Relaxed structures from a DFT study of interstitial O near the interface of amorphous HfO2 on amorphous In2O3

They can include metastable forms and reference structures, such as a clean host or a free molecule. Learned potentials proposed many of the starting structures, and made any amorphous part.

A periodic cell (Hf40In52O159, charge -2), relaxed in r2SCAN:
251
Lattice="11 0 0 0 11 0 0 0 26.2338" pbc="T T T"
O 10.892 9.511 0.027
Hf 7.726 8.176 0.201
Hf 5.584 5.495 0.312
O 9.522 7.179 0.269
O 5.842 9.497 0.256
O 10.985 4.596 0.419
O 3.902 6.475 0.543
In 9.838 0.255 0.604
O 1.079 0.839 0.578
In 1.807 5.724 0.566
O 7.73 0.898 0.734
O 2.721 3.702 0.992
O 2.81 9.672 1.125
In 5.731 0.368 1.385
In 0.769 2.931 1.429
In 4.36 8.311 1.434
O 3.778 1.288 1.592
O 6.525 7.231 1.664
O 8.682 9.383 1.661
O 9.92 1.991 1.869
In 10.722 8.355 1.92
In 7.945 2.873 2.034
O 5.579 4.641 2.099
O 1.491 7.251 2.099
In 2.136 0.15 2.458
O 6.098 2.052 2.618
In 4.183 3.095 2.684
O 1.024 4.754 2.891
O 8.251 4.705 3.09
O 0.228 10.18 3.127
O 5.668 10.163 3.195
O 1.381 1.95 3.293
In 7.53 9.16 3.338
O 4.272 7.509 3.407
In 6.497 5.96 3.453
In 10.172 5.344 3.624
O 9.93 7.447 3.699
In 2.371 6.449 3.797
In 10.299 1.375 3.893
O 8.265 1.943 4.034
O 3.489 4.537 4.168
In 6.356 0.935 4.518
O 7.125 7.594 4.544
O 2.736 10.544 4.479
O 4.336 2.026 4.604
O 10.417 3.396 4.692
In 1.562 3.607 4.672
In 4.295 9.045 4.876
O 7.942 10.407 4.941
In 0.869 9.632 5.14
O 2.281 8.036 5.304
In 8.326 3.574 5.44
O 6.425 5.024 5.394
O 1.229 5.59 5.553
O 10.709 0.451 5.696
O 9.264 5.481 5.703
In 8.948 7.505 5.657
In 4.811 3.73 5.781
In 3.235 0.88 6.1
O 6.705 2.405 6.12
O 5.167 10.736 6.09
O 1.827 2.534 6.429
O 10.387 8.839 6.477
O 4.671 7.95 6.673
In 9.008 10.502 6.691
In 2.632 6.706 6.997
In 10.761 4.913 7.083
In 6.043 6.323 7.142
O 4.197 5.208 7.201
O 7.62 7.877 7.241
O 9.646 3.042 7.348
O 4.252 2.348 7.402
In 0.345 1.517 7.535
O 1.905 10.825 7.476
In 6.035 1.309 7.722
In 5.788 9.273 7.976
O 1.628 4.993 8.101
O 7.423 10.731 8.088
O 10.152 0.013 8.41
O 10.126 6.449 8.388
In 2.987 3.543 8.533
O 7.322 5.119 8.521
O 1.71 7.645 8.585
In 0.292 9.134 8.63
O 4.688 10.928 8.841
In 8.27 7.074 9.137
O 5.934 7.523 9.144
O 1.577 2.05 9.308
In 8.771 3.361 9.293
O 6.68 2.37 9.42
In 2.663 0.195 9.517
O 10.608 4.14 9.818
In 0.777 5.964 9.753
O 9.484 8.839 9.773
In 6.096 4.439 10.11
In 8.569 10.748 10.118
O 4.107 4.097 10.152
O 1.365 9.864 10.387
In 5.587 0.852 10.644
O 9.384 1.679 10.585
O 6.521 9.95 10.735
In 0.542 2.771 11.117
O 3.64 1.027 11.197
O 7.938 4.231 11.156
O 7.891 7.182 11.223
In 5.652 7.868 11.208
O 3.532 7.317 11.338
O 1.698 4.731 11.436
O 0.375 7.113 11.419
O 5.752 5.737 11.765
In 9.591 8.226 11.873
In 1.923 8.523 11.9
In 3.676 5.264 11.984
O 6.789 1.322 12.208
In 8.408 2.574 12.335
O 8.701 10.152 12.274
O 1.251 1.707 12.823
O 10.309 3.609 12.755
In 7.701 5.688 12.775
In 0.286 5.433 12.919
In 3.426 1.767 13.151
O 4.396 3.601 13.194
O 5.793 8.549 13.184
In 6.666 10.462 13.182
O 0.082 9.027 13.261
O 9.53 6.659 13.43
O 2.973 9.089 13.585
In 9.946 10.689 13.856
O 4.842 0.284 13.958
O 9.308 1.64 13.984
O 7.25 3.592 14.001
O 4.07 6.076 14.191
O 1.454 4.142 14.33
O 1.034 6.621 14.48
Hf 0.252 2.585 14.553
O 6.86 6.038 14.634
Hf 4.455 8.141 14.715
Hf 5.416 4.388 14.775
In 2.103 10.475 14.842
Hf 10.508 7.809 15.041
O 8.935 9.209 15.053
O 7.11 0.408 15.16
O 0.34 0.504 15.2
O 2.985 1.379 15.195
Hf 7.973 2.326 15.528
Hf 2.452 5.532 15.522
O 9.712 3.701 15.554
O 1.013 8.874 15.807
O 3.634 3.942 15.939
O 6.065 8.393 15.889
Hf 4.888 0.627 15.988
O 5.915 2.685 16.121
O 3.741 9.765 16.085
O 9.357 6.562 16.315
O 3.303 7.239 16.312
Hf 7.192 6.925 16.451
O 9.149 1.044 16.602
O 0.828 2.504 16.623
O 5.71 5.456 16.699
Hf 8.148 10.271 16.662
Hf 9.453 4.724 17.232
O 1.702 5.094 17.345
Hf 2.304 8.622 17.349
O 8.022 3.316 17.41
O 10.129 9.878 17.379
O 6.119 10.667 17.374
Hf 0.061 0.77 17.466
Hf 2.615 3.03 17.506
O 3.745 1.226 17.691
O 7.961 8.468 17.803
O 1.641 10.499 17.844
Hf 6.235 4.071 17.963
O 0.695 7.512 18.124
O 7.673 5.679 18.231
O 4.395 3.541 18.519
O 10.593 4.479 18.809
O 8.195 10.714 18.832
Hf 10.056 8.578 18.884
O 1.478 1.674 18.979
O 10.059 1.605 19.09
Hf 6.471 9.754 19.097
O 3.202 9.049 19.199
Hf 2.947 0.214 19.324
Hf 1.236 5.818 19.306
O 5.847 7.858 19.367
O 2.12 3.892 19.593
O 3.181 6.228 19.611
O 9.067 7.181 19.943
O 4.943 10.793 19.933
Hf 0.244 2.958 20.12
O 6.147 4.511 20.065
Hf 7.159 6.435 20.181
O 10.412 9.935 20.298
Hf 8.891 0.665 20.445
Hf 4.057 3.735 20.473
Hf 4.028 7.677 20.502
O 0.492 7.5 20.6
O 7.175 1.861 20.651
O 3.662 1.769 20.798
O 7.121 10.263 21.106
O 0.305 4.962 21.182
O 1.92 10.776 21.218
O 8.417 5.177 21.333
O 9.57 2.545 21.367
Hf 5.603 0.834 21.549
O 5.49 6.673 21.515
Hf 0.849 9.14 21.743
Hf 9.908 6.56 21.827
Hf 7.434 3.541 21.857
O 1.083 2.506 22.001
O 3.181 4.752 21.988
O 7.802 7.639 22.009
O 2.786 8.083 22.041
O 5.355 2.92 22.172
O 9.295 0.167 22.407
O 10.017 8.552 22.655
O 4.253 10.958 22.743
Hf 2.459 1.089 22.807
Hf 8.04 9.588 22.871
Hf 1.317 4.478 23.01
O 0.667 6.505 23.198
Hf 10.229 1.824 23.277
O 6.468 4.814 23.25
Hf 6.484 6.835 23.364
O 8.208 2.821 23.538
O 6.779 0.359 23.556
Hf 4.439 4.413 23.601
O 6.166 8.859 23.668
O 0.805 0.625 23.812
O 2.993 2.839 23.824
O 1.168 9.065 23.827
O 9.229 6.308 23.908
O 10.757 3.692 24.011
O 4.557 6.458 23.967
Hf 2.631 7.328 23.998
O 2.489 5.252 24.518
Hf 5.032 10.333 24.54
Hf 10.477 7.896 24.683
O 8.6 9.057 24.81
O 3.132 0.442 24.874
O 3.537 8.928 24.913
O 9.368 1.173 25.03
Hf 7.431 1.791 25.098
In 9.402 4.766 25.327
O 6.888 6.597 25.424
O 4.97 3.906 25.509
O 5.476 1.162 25.596
O 1.289 7.402 25.613
Hf 1.804 10.087 25.574
In 3.535 2.258 25.872
O 7.825 3.643 26.204

A periodic cell (Hf40In52O159, charge -1, net moment 1 μB), relaxed in r2SCAN:
251
Lattice="11 0 0 0 11 0 0 0 26.2338" pbc="T T T"
O 10.892 9.502 0.015
Hf 7.724 8.161 0.199
O 5.853 9.485 0.25
Hf 5.58 5.495 0.318
O 9.53 7.16 0.256
O 0 4.59 0.411
O 3.9 6.474 0.535
In 9.848 0.248 0.615
O 1.078 0.838 0.573
In 1.815 5.718 0.565
O 7.74 0.886 0.739
O 2.727 3.694 0.991
O 2.81 9.673 1.12
In 5.738 0.358 1.384
In 0.773 2.926 1.425
In 4.353 8.307 1.436
O 3.786 1.282 1.589
O 6.512 7.216 1.656
O 8.676 9.348 1.663
O 9.916 1.993 1.881
In 10.72 8.331 1.903
In 7.938 2.869 2.039
O 5.579 4.622 2.099
O 1.5 7.244 2.091
In 2.133 0.149 2.451
O 6.103 2.031 2.635
In 4.189 3.077 2.695
O 1.02 4.749 2.903
O 8.258 4.721 3.039
O 0.209 10.18 3.082
O 5.637 10.153 3.198
O 1.381 1.949 3.291
In 7.495 9.152 3.326
O 4.259 7.492 3.406
In 6.501 5.934 3.455
In 10.161 5.33 3.629
O 9.995 7.447 3.731
In 2.361 6.431 3.795
In 10.293 1.401 3.902
O 8.253 1.97 4.074
O 3.499 4.506 4.178
O 7.145 7.569 4.522
O 2.695 10.54 4.489
In 6.345 0.926 4.554
O 4.347 1.989 4.634
O 10.422 3.398 4.733
In 1.566 3.599 4.675
In 4.249 9.027 4.87
O 7.911 10.407 4.926
In 0.813 9.588 5.062
O 2.248 8.029 5.294
O 6.425 4.989 5.408
In 8.312 3.557 5.502
O 1.252 5.577 5.571
O 10.712 0.451 5.689
O 9.245 5.472 5.696
In 8.95 7.5 5.657
In 4.807 3.695 5.808
In 3.213 0.853 6.118
O 5.117 10.669 6.136
O 6.695 2.364 6.2
O 1.832 2.532 6.439
O 10.37 8.863 6.469
O 4.631 7.893 6.655
In 8.996 10.525 6.661
In 2.626 6.706 7.003
In 10.756 4.923 7.07
O 4.183 5.169 7.224
In 6.025 6.301 7.157
O 7.591 7.862 7.211
O 9.63 3.061 7.39
In 0.331 1.549 7.534
O 4.221 2.311 7.451
O 1.885 10.849 7.553
In 6.008 1.324 7.848
In 5.754 9.276 7.913
O 1.597 5.009 8.133
O 7.413 10.733 8.065
O 10.111 6.469 8.341
O 10.13 0.055 8.396
In 2.973 3.569 8.54
O 7.298 5.099 8.57
O 1.714 7.672 8.594
In 0.339 9.2 8.595
O 4.706 10.896 8.955
In 8.27 7.114 9.11
O 5.93 7.552 9.121
O 1.53 2.109 9.342
In 8.713 3.414 9.323
In 2.661 0.268 9.545
O 6.641 2.335 9.573
O 9.538 8.83 9.718
In 0.738 6.021 9.752
O 10.51 4.261 9.868
In 8.614 10.767 10.017
O 4.052 4.16 10.174
In 6.047 4.443 10.16
O 1.341 9.942 10.426
O 9.367 1.744 10.62
In 5.605 0.728 10.825
O 6.659 9.915 10.761
In 0.425 2.863 11.097
O 3.63 1.077 11.237
O 7.87 4.237 11.238
O 7.909 7.238 11.199
In 5.68 7.93 11.188
O 3.561 7.39 11.305
O 1.647 4.755 11.49
O 0.432 7.149 11.458
O 5.733 5.813 11.758
In 9.652 8.242 11.846
In 1.975 8.58 11.882
In 3.641 5.354 11.979
O 8.979 10.245 12.1
O 6.833 1.146 12.39
In 8.325 2.582 12.397
O 1.025 1.578 12.766
O 10.258 3.658 12.813
In 7.681 5.779 12.759
In 0.232 5.5 12.986
In 3.278 1.941 13.083
O 4.373 3.669 13.16
O 5.817 8.651 13.187
In 10.479 0.028 13.282
O 0.177 9.07 13.302
In 7.134 10.263 13.29
O 9.49 6.76 13.423
O 3.06 9.14 13.562
O 4.779 0.637 14.021
O 9.283 1.606 14.007
O 7.201 3.544 14.088
O 3.986 6.111 14.173
O 1.488 4.092 14.286
Hf 0.173 2.656 14.609
O 6.749 6.044 14.589
O 0.806 6.557 14.705
Hf 4.478 8.15 14.719
O 8.7 9.259 14.744
Hf 5.377 4.371 14.794
In 2.136 10.428 14.883
O 3.013 1.325 15.079
Hf 10.425 8.052 15.132
O 6.998 0.409 15.166
O 0.364 0.523 15.171
Hf 2.406 5.561 15.535
Hf 7.954 2.282 15.576
O 9.696 3.694 15.605
O 1.159 8.833 15.78
O 3.59 3.938 15.946
O 6.106 8.443 15.861
Hf 4.914 0.657 16.081
O 3.815 9.793 16.083
O 5.905 2.682 16.208
O 9.268 6.593 16.286
O 3.336 7.232 16.34
Hf 7.152 6.895 16.425
Hf 8.104 10.165 16.511
O 9.112 0.936 16.63
O 0.852 2.473 16.623
O 5.697 5.426 16.7
O 10.08 9.533 16.961
Hf 9.423 4.779 17.262
Hf 0.061 0.76 17.393
O 8.042 3.305 17.437
O 1.696 5.097 17.37
Hf 2.284 8.558 17.413
O 6.22 10.751 17.439
Hf 2.583 3.118 17.608
O 3.702 1.232 17.668
O 7.86 8.424 17.749
O 1.56 10.458 17.86
Hf 6.24 4.046 17.974
O 7.658 5.67 18.229
O 0.652 7.535 18.163
O 4.395 3.53 18.54
O 10.588 4.48 18.806
Hf 9.912 8.658 18.803
O 8.447 10.439 18.832
O 1.491 1.694 18.961
O 10.078 1.577 19.054
Hf 6.55 9.725 19.095
O 3.192 9.076 19.219
Hf 2.946 0.208 19.331
Hf 1.205 5.848 19.362
O 5.85 7.873 19.375
O 2.128 3.915 19.622
O 3.149 6.297 19.572
O 9.082 7.203 19.902
O 4.972 10.768 19.909
Hf 0.244 2.948 20.12
O 6.157 4.492 20.072
Hf 7.164 6.427 20.189
O 10.498 9.915 20.245
Hf 8.936 0.628 20.434
Hf 4.088 3.707 20.505
Hf 4.04 7.691 20.511
O 7.208 1.824 20.597
O 0.537 7.431 20.68
O 3.676 1.744 20.781
O 7.176 10.263 21.065
O 0.296 4.931 21.194
O 1.939 10.775 21.215
O 9.584 2.516 21.347
O 8.433 5.164 21.3
Hf 5.625 0.807 21.527
O 5.5 6.661 21.507
Hf 0.864 9.124 21.724
Hf 7.458 3.514 21.826
Hf 9.916 6.553 21.833
O 1.092 2.488 21.996
O 3.199 4.745 21.984
O 7.815 7.624 21.985
O 5.38 2.885 22.147
O 2.81 8.079 22.054
O 9.335 0.14 22.377
O 10.029 8.545 22.642
O 4.273 10.949 22.732
Hf 2.473 1.074 22.811
Hf 8.054 9.575 22.873
Hf 1.325 4.46 23.021
O 6.48 4.792 23.217
O 0.649 6.469 23.236
Hf 10.242 1.807 23.279
Hf 6.515 6.81 23.366
O 6.802 0.331 23.532
O 8.214 2.784 23.509
Hf 4.454 4.409 23.607
O 6.177 8.839 23.645
O 0.82 0.615 23.821
O 3.007 2.833 23.814
O 1.176 9.051 23.818
O 9.203 6.301 23.892
O 10.759 3.674 24.011
O 4.584 6.444 23.971
Hf 2.647 7.322 24.006
O 2.511 5.242 24.513
Hf 5.047 10.318 24.531
Hf 10.49 7.884 24.677
O 8.602 9.035 24.799
O 3.148 0.433 24.868
O 3.549 8.921 24.911
O 9.376 1.141 25.02
Hf 7.447 1.78 25.096
In 9.409 4.773 25.331
O 6.9 6.572 25.424
O 4.987 3.896 25.508
O 5.495 1.146 25.584
O 1.303 7.402 25.613
Hf 1.806 10.083 25.564
In 3.549 2.251 25.871
O 7.849 3.614 26.188

A periodic cell (Hf40In52O159), relaxed in r2SCAN:
251
Lattice="11 0 0 0 11 0 0 0 26.2338" pbc="T T T"
O 10.874 9.507 0.023
Hf 7.707 8.167 0.214
Hf 5.604 5.476 0.337
O 9.511 7.166 0.269
O 5.827 9.479 0.264
O 10.975 4.596 0.436
O 3.909 6.447 0.528
In 9.818 0.245 0.62
O 1.069 0.838 0.573
In 1.807 5.711 0.573
O 7.715 0.893 0.743
O 2.715 3.693 0.997
O 2.794 9.68 1.121
In 5.72 0.349 1.395
In 0.763 2.921 1.42
In 4.317 8.291 1.408
O 3.775 1.28 1.598
O 6.531 7.192 1.657
O 8.672 9.371 1.662
O 9.912 1.988 1.872
In 10.726 8.339 1.906
In 7.933 2.862 2.044
O 5.579 4.614 2.117
O 1.513 7.256 2.086
In 2.131 0.151 2.458
O 6.095 2.03 2.632
In 4.183 3.076 2.699
O 1.031 4.758 2.896
O 8.242 4.689 3.107
O 0.219 10.177 3.097
O 5.651 10.155 3.218
O 1.378 1.95 3.288
In 7.515 9.156 3.336
O 4.279 7.483 3.383
In 6.478 5.952 3.462
In 10.167 5.333 3.606
O 9.972 7.443 3.704
In 2.373 6.431 3.784
In 10.301 1.385 3.895
O 8.267 1.937 4.047
O 3.5 4.515 4.181
In 6.356 0.927 4.527
O 7.138 7.58 4.533
O 2.725 10.534 4.48
O 4.344 1.994 4.625
O 10.426 3.399 4.713
In 1.571 3.597 4.667
In 4.28 9.027 4.842
O 7.925 10.4 4.941
In 0.85 9.593 5.076
O 2.277 8.024 5.28
In 8.312 3.58 5.424
O 6.415 5.008 5.402
O 1.258 5.579 5.558
In 8.96 7.503 5.643
O 10.729 0.442 5.684
O 9.255 5.479 5.685
In 4.807 3.704 5.799
In 3.228 0.853 6.107
O 6.708 2.395 6.138
O 5.161 10.695 6.129
O 1.845 2.524 6.427
O 10.397 8.844 6.463
O 4.663 7.905 6.626
In 9.023 10.509 6.661
In 10.767 4.907 7.036
In 2.648 6.684 6.975
In 6.048 6.308 7.127
O 4.206 5.173 7.242
O 7.62 7.872 7.215
O 4.246 2.312 7.427
O 9.661 3.046 7.37
In 0.35 1.533 7.517
O 1.904 10.821 7.519
In 6.04 1.297 7.736
In 5.782 9.272 7.884
O 1.613 4.962 8.101
O 7.442 10.721 8.083
O 10.134 6.441 8.34
O 10.165 0.029 8.389
In 2.986 3.536 8.534
O 7.328 5.109 8.542
O 1.737 7.631 8.565
In 0.364 9.161 8.561
O 4.712 10.912 8.889
In 8.295 7.089 9.097
O 5.935 7.538 9.087
O 1.555 2.059 9.332
In 8.743 3.409 9.281
O 6.682 2.347 9.449
In 2.674 0.221 9.529
In 0.776 5.975 9.713
O 9.554 8.824 9.718
O 10.534 4.226 9.884
In 8.663 10.755 10.009
In 6.078 4.412 10.1
O 4.104 4.002 10.193
O 1.378 9.869 10.374
O 9.365 1.712 10.587
In 5.598 0.846 10.657
O 6.57 9.914 10.732
In 0.402 2.766 11.072
In 5.623 7.822 11.124
O 7.886 4.2 11.207
O 7.93 7.214 11.191
O 3.653 0.935 11.285
O 3.528 7.296 11.267
O 1.714 4.669 11.434
O 0.459 7.09 11.419
O 5.751 5.748 11.72
In 9.7 8.207 11.802
In 1.982 8.542 11.86
In 3.678 5.284 11.951
O 8.887 10.158 12.168
O 6.763 1.199 12.282
In 8.342 2.535 12.363
In 7.704 5.739 12.732
O 1.102 1.677 12.767
O 10.25 3.641 12.8
In 3.147 2.074 12.949
In 0.308 5.412 12.88
In 6.887 10.174 12.868
O 5.815 8.432 13.141
O 4.427 3.631 13.157
O 0.191 9.03 13.262
O 9.558 6.692 13.394
O 3.117 9.067 13.533
In 10.028 10.697 13.836
O 9.327 1.634 13.995
O 7.213 3.497 14.054
O 4.096 6.037 14.214
O 1.542 4.042 14.261
O 1.022 6.522 14.511
O 5.958 0.022 14.611
Hf 0.2 2.605 14.556
O 6.882 5.965 14.625
O 3.42 1.026 14.698
Hf 4.496 8.08 14.742
In 2.1 10.365 14.746
Hf 5.423 4.324 14.802
O 7.332 0.354 15.025
Hf 10.524 7.771 15.027
O 8.979 9.194 14.988
O 0.439 0.516 15.169
Hf 2.479 5.478 15.519
Hf 8.012 2.363 15.586
O 9.721 3.692 15.617
O 1.037 8.837 15.804
O 6.084 8.334 15.909
O 3.615 3.845 15.958
O 3.717 9.765 16.119
Hf 4.746 0.665 16.226
O 5.94 2.589 16.191
O 9.361 6.538 16.294
O 3.293 7.215 16.305
Hf 7.206 6.862 16.45
O 9.162 0.987 16.559
O 0.925 2.453 16.576
O 5.719 5.384 16.7
Hf 8.21 10.173 16.668
Hf 9.441 4.747 17.292
O 6.199 10.703 17.329
O 1.708 5.094 17.358
Hf 2.309 8.609 17.375
O 10.159 9.853 17.361
Hf 0.08 0.767 17.478
O 8.042 3.299 17.465
O 3.601 1.249 17.716
Hf 2.532 3.146 17.665
O 7.987 8.415 17.768
O 1.603 10.473 17.927
Hf 6.238 4.032 18.011
O 0.691 7.51 18.143
O 7.673 5.664 18.24
O 4.396 3.495 18.563
O 10.615 4.48 18.818
O 8.238 10.621 18.848
Hf 10.06 8.591 18.919
O 1.444 1.71 19.003
O 10.039 1.605 19.079
Hf 6.455 9.774 19.101
O 3.224 9.068 19.219
Hf 2.888 0.2 19.421
Hf 1.218 5.854 19.369
O 5.854 7.886 19.377
O 2.114 3.925 19.646
O 3.161 6.269 19.592
O 9.061 7.188 19.948
O 4.943 10.872 19.876
O 6.139 4.514 20.079
Hf 0.208 2.966 20.166
Hf 7.152 6.448 20.205
O 10.422 9.948 20.321
Hf 8.879 0.658 20.451
Hf 4.074 3.722 20.53
Hf 4.024 7.682 20.528
O 7.166 1.859 20.639
O 0.476 7.505 20.616
O 3.618 1.768 20.843
O 7.091 10.262 21.098
O 0.283 4.967 21.198
O 1.894 10.78 21.237
O 8.41 5.174 21.33
O 9.548 2.542 21.375
O 5.485 6.673 21.511
Hf 5.598 0.832 21.568
Hf 0.832 9.137 21.778
Hf 7.432 3.537 21.867
Hf 9.885 6.56 21.857
O 1.062 2.509 22.02
O 3.175 4.759 21.998
O 7.79 7.635 22.012
O 2.768 8.088 22.047
O 5.349 2.909 22.173
O 9.27 0.17 22.408
O 10.001 8.555 22.667
O 4.233 10.936 22.731
Hf 2.453 1.1 22.838
Hf 8.021 9.59 22.886
Hf 1.304 4.478 23.036
O 6.448 4.815 23.239
O 0.654 6.506 23.206
Hf 10.21 1.821 23.301
Hf 6.475 6.834 23.381
O 6.753 0.365 23.541
O 8.192 2.817 23.547
Hf 4.425 4.427 23.628
O 6.148 8.86 23.661
O 0.788 0.621 23.823
O 2.977 2.85 23.834
O 1.156 9.064 23.843
O 9.213 6.305 23.911
O 10.739 3.694 24.025
O 4.544 6.468 23.956
Hf 2.616 7.333 24.016
O 2.484 5.253 24.529
Hf 5.016 10.328 24.543
Hf 10.463 7.897 24.7
O 8.575 9.049 24.812
O 3.125 0.451 24.867
O 3.522 8.93 24.927
O 9.347 1.164 25.04
Hf 7.413 1.798 25.116
In 9.39 4.781 25.354
O 6.882 6.586 25.421
O 4.977 3.894 25.515
O 5.467 1.145 25.602
O 1.272 7.388 25.621
Hf 1.784 10.106 25.581
In 3.537 2.256 25.886
O 7.807 3.646 26.215

A periodic cell (Hf40In52O159), relaxed in r2SCAN:
251
Lattice="11 0 0 0 11 0 0 0 26.2338" pbc="T T T"
O 10.877 9.5 0.016
Hf 7.714 8.144 0.218
Hf 5.583 5.485 0.33
O 9.523 7.155 0.271
O 5.832 9.472 0.267
O 10.983 4.586 0.418
O 3.891 6.449 0.528
In 9.831 0.239 0.638
O 1.062 0.844 0.57
In 1.806 5.703 0.57
O 7.728 0.877 0.752
O 2.717 3.686 0.996
O 2.783 9.687 1.116
In 5.726 0.348 1.398
In 0.76 2.92 1.416
In 4.301 8.295 1.4
O 3.78 1.28 1.6
O 6.503 7.184 1.644
O 8.661 9.342 1.675
O 9.902 1.993 1.893
In 10.723 8.327 1.896
In 7.925 2.87 2.047
O 5.582 4.605 2.107
O 1.513 7.253 2.075
In 2.118 0.16 2.449
O 6.099 2.02 2.649
In 4.187 3.074 2.702
O 1.02 4.76 2.899
O 8.261 4.73 3.017
O 0.193 10.193 3.063
O 5.62 10.17 3.234
O 1.371 1.96 3.29
In 7.479 9.177 3.339
In 6.506 5.933 3.448
O 4.249 7.503 3.377
In 10.155 5.334 3.613
O 10.046 7.457 3.746
In 2.359 6.439 3.782
In 10.288 1.429 3.915
O 8.248 1.995 4.098
O 3.505 4.511 4.179
O 7.17 7.566 4.501
O 2.673 10.563 4.497
In 6.339 0.949 4.575
O 4.346 1.993 4.654
In 1.575 3.608 4.664
O 10.431 3.419 4.758
In 4.224 9.046 4.826
O 7.888 10.425 4.949
In 0.788 9.585 5.028
O 2.235 8.046 5.271
O 6.422 4.989 5.406
In 8.303 3.573 5.523
O 1.276 5.589 5.566
In 8.973 7.517 5.645
O 10.716 0.469 5.692
O 9.233 5.485 5.674
In 4.8 3.702 5.82
In 3.198 0.865 6.133
O 6.692 2.372 6.235
O 5.093 10.677 6.157
O 1.836 2.555 6.44
O 10.372 8.896 6.47
O 4.623 7.891 6.593
In 8.995 10.549 6.664
In 10.767 4.941 7.02
In 2.631 6.729 6.984
In 6.031 6.321 7.127
O 4.185 5.182 7.236
O 7.597 7.888 7.175
O 9.639 3.102 7.416
In 0.331 1.589 7.53
O 4.209 2.316 7.475
O 1.887 10.889 7.607
In 5.732 9.318 7.816
In 6.002 1.356 7.9
O 1.583 5.028 8.131
O 7.407 10.75 8.091
O 10.11 6.488 8.283
O 10.125 0.107 8.391
In 2.975 3.608 8.541
O 7.282 5.13 8.583
O 1.713 7.71 8.569
In 0.371 9.27 8.573
O 5.924 7.616 9.031
O 4.722 10.909 9.022
In 8.29 7.149 9.065
In 8.7 3.487 9.328
O 1.517 2.16 9.357
In 2.667 0.331 9.595
O 6.643 2.354 9.616
In 0.726 6.079 9.709
O 9.554 8.867 9.681
O 10.458 4.376 9.939
In 8.629 10.817 9.983
O 4.035 4.16 10.201
In 6.031 4.438 10.175
O 1.33 9.989 10.448
O 9.357 1.819 10.619
In 5.583 0.728 10.898
O 6.68 9.931 10.931
In 5.642 7.959 11.044
In 0.373 2.919 11.066
O 7.906 7.293 11.145
O 3.539 7.41 11.186
O 3.609 1.083 11.339
O 7.848 4.295 11.277
O 0.427 7.166 11.437
O 1.658 4.767 11.527
O 5.72 5.878 11.707
In 9.655 8.28 11.803
In 1.978 8.582 11.844
In 3.652 5.417 11.981
O 9.085 10.33 12.031
In 8.319 2.646 12.425
O 6.772 1.272 12.45
O 0.999 1.638 12.71
In 7.641 5.885 12.734
O 10.24 3.694 12.86
In 3.079 2.209 13.025
In 0.208 5.536 12.952
O 4.448 3.699 13.126
In 10.593 0.055 13.232
O 5.756 8.205 13.165
O 0.155 9.062 13.297
In 7.362 10.458 13.293
O 9.474 6.811 13.397
O 5.478 9.613 13.545
O 2.977 8.948 13.604
O 9.28 1.56 13.997
O 7.193 3.489 14.164
O 1.575 3.973 14.233
O 3.969 6.059 14.204
O 3.658 0.997 14.599
Hf 0.125 2.679 14.614
O 6.761 5.982 14.609
O 0.763 6.475 14.741
O 8.68 9.311 14.702
Hf 5.386 4.34 14.824
Hf 4.436 8.112 14.821
In 2.237 10.427 14.83
O 0.523 0.578 15.106
Hf 10.425 8.068 15.123
O 6.926 0.456 15.207
Hf 2.4 5.513 15.529
Hf 7.942 2.268 15.624
O 9.695 3.684 15.645
O 1.164 8.86 15.758
O 3.571 3.866 15.947
O 6.11 8.39 15.902
Hf 4.918 0.639 16.204
O 3.795 9.784 16.155
O 5.894 2.649 16.28
O 9.25 6.58 16.285
O 3.29 7.198 16.365
Hf 7.148 6.85 16.453
Hf 8.087 10.135 16.514
O 9.156 0.886 16.599
O 0.888 2.468 16.609
O 5.679 5.389 16.727
O 10.042 9.436 16.908
Hf 9.41 4.783 17.293
Hf 0.084 0.79 17.411
O 1.71 5.077 17.384
Hf 2.239 8.556 17.422
O 8.047 3.281 17.475
O 6.224 10.713 17.477
O 3.661 1.201 17.635
Hf 2.564 3.151 17.662
O 7.845 8.402 17.772
O 1.502 10.441 17.916
Hf 6.236 4.017 18.009
O 0.63 7.511 18.164
O 7.65 5.647 18.252
O 4.393 3.474 18.57
O 10.597 4.47 18.812
Hf 9.89 8.639 18.801
O 8.46 10.424 18.819
O 1.498 1.703 18.964
O 10.086 1.565 19.058
Hf 6.561 9.687 19.131
O 3.163 9.065 19.229
Hf 2.921 0.178 19.383
Hf 1.197 5.845 19.389
O 5.837 7.85 19.386
O 3.139 6.292 19.577
O 2.125 3.917 19.657
O 9.07 7.194 19.91
O 4.964 10.745 19.914
Hf 0.237 2.943 20.147
O 6.141 4.477 20.096
Hf 7.151 6.41 20.219
O 10.479 9.893 20.256
Hf 8.94 0.606 20.441
Hf 4.089 3.683 20.538
Hf 4.027 7.682 20.523
O 7.204 1.803 20.604
O 0.528 7.413 20.69
O 3.663 1.718 20.799
O 7.184 10.243 21.067
O 0.282 4.915 21.207
O 1.92 10.765 21.217
O 8.43 5.14 21.304
O 9.58 2.493 21.355
Hf 5.625 0.784 21.544
O 5.484 6.654 21.519
Hf 0.846 9.106 21.735
Hf 7.451 3.493 21.839
Hf 9.905 6.534 21.849
O 1.087 2.473 22.008
O 3.195 4.733 21.998
O 7.804 7.601 21.996
O 2.795 8.072 22.063
O 5.373 2.858 22.16
O 9.33 0.122 22.387
O 10.016 8.527 22.65
O 4.258 10.925 22.734
Hf 2.473 1.067 22.828
Hf 8.05 9.558 22.889
Hf 1.319 4.447 23.038
O 6.466 4.781 23.214
O 0.644 6.455 23.239
Hf 10.233 1.787 23.296
Hf 6.498 6.802 23.382
O 6.786 0.322 23.524
O 8.211 2.772 23.521
Hf 4.445 4.401 23.626
O 6.165 8.832 23.648
O 0.817 0.597 23.836
O 2.995 2.825 23.824
O 1.161 9.039 23.824
O 9.201 6.283 23.901
O 10.754 3.654 24.022
O 4.572 6.436 23.982
Hf 2.633 7.313 24.017
O 2.503 5.23 24.525
Hf 5.035 10.306 24.54
Hf 10.478 7.87 24.69
O 8.585 9.016 24.807
O 3.145 0.431 24.871
O 3.532 8.914 24.927
O 9.363 1.12 25.031
Hf 7.437 1.769 25.109
In 9.397 4.754 25.336
O 6.9 6.556 25.424
O 4.985 3.88 25.518
O 5.489 1.128 25.591
O 1.286 7.385 25.617
Hf 1.782 10.094 25.558
In 3.545 2.244 25.882
O 7.836 3.6 26.191
